Simulation summary

* freestanding ZrO2 membrane with (100) faces and 8 cation layers, derived from the cubic Fm-3m polymorph, no adsorbates, symmetry imposed: PBEsol on r2SCAN+rVV10 geometries (remark: not checked against measurements) energy of the crystal that it was cut from relative to the bulk monoclinic (P21/c) phase 143.3 meV per cation
* a free-standing (111) film of 5 cation layers cut from polar orthorhombic (Pca21) Hf0.5Zr0.5O2, polar axis c, Hf and Zr in alternate planes, with 2 × (O replaced by NH) on each face per 45 Å² cell: r2SCAN+rVV10 (remark: not checked against measurements) energy of the crystal that it was cut from relative to the bulk monoclinic (P21/c) phase 38.7 meV per cation
* free-standing (011) slab of polar orthorhombic (Pca21) HfO2 with 8 cation layers, P ∥ c, 3 HCl(ads) per face, 37 Å² cell: PBEsol on r2SCAN+rVV10 geometries (remark: not checked against measurements) energy of the crystal that it was cut from relative to the bulk monoclinic (P21/c) phase 60.0 meV per cation